Calculated properties

formula & symmetry & system & functional & volume [Å³ per atom] \\
\hline
LaYRu$_{4}$Sb$_{4}$ & C2/m & -0.75% axial strain in the [001] direction & GGA-PBE & 21.7 \\
Al$_{2}$InGa$_{3}$N$_{6}$ & P31m & - & GGA-PBEsol & 11.6 \\
cesium calcium bromide & P6$_{3}$/mmc & - & LDA & 33.8 \\
In$_{3}$Al$_{4}$P$_{3}$As$_{4}$ & R3m & - & PBE+D3(BJ) & 24.2 \\